Calculated properties

native cobalt oxide, modelled as wurtzite CoO(0001) with 5.7 bridging OH/nm², (1-ethyl-1,4-cyclohexadiene)(ethylbenzene)ruthenium adsorbed, 1.40 nm² surface unit cell
functional: r2SCAN+rVV10
remark: crowded by its periodic images
shortest distance from the molecule's Ru to the surface's H: 2.71 Å
elongation of the molecule's most stretched Ru-C bond on adsorption: 5 %
net Bader charge of the adsorbed molecule: 0.01 e